First-principles data

| formula | method | remark | result |
|---|---|---|---|
| P-3m1 ZrTe2(0001) on R-3c Al2O3(0001) | r2SCAN+rVV10 | this method failed a lab check: work of separation | work of interfacial separation 0.392 J/m2 |
| R-3c Al2O3 (0001) on top of R-3c TeO3 (0001), coincidence cell 2 | r2SCAN+rVV10 | - | work of interfacial separation 3.04 J/m2; shortest film–substrate distance 1.79 angstrom; interface dipole potential 0.0807 eV |